We ran HSE06 on r²SCAN geometries on an O atom (bonded to 2 In and 2 Zn; 2.89 Å from the defect) at an O vacancy holding two H (charge +2; as one H on metal and a hydroxyl; the missing O was bonded to 2 Ga and 1 Zn; nearest metals Ga at 1.8 Å, Zn at 1.9 Å, Ga at 2.4 Å, In at 2.8 Å and Zn at 3.6 Å) in a-InGaZnO$_{4}$ cooled at a rate of 270 × 10¹² K/s (remark: such values missed their lab check; a learned potential made the glass; includes a lasting rearrangement of the glass) and found that its C_Q (e²qQ/h) of ¹⁷O is 1.41 MHz.